| crystal | space group | functional | remark | ΔH$_{mix}$ relative to Tl$_{2}$LiAgBr$_{2}$Cl$_{2}$ (Pmm2) and Tl$_{2}$LiAgI$_{2}$Cl$_{2}$ (Pmm2) [meV atom⁻¹] |
|---|---|---|---|---|
| orthorhombic Tl$_{2}$LiAgIBrCl$_{2}$ | Pmm2 | BEEF-vdW | doubtful: the cell and its end members may not have kept one structure | -1.919 |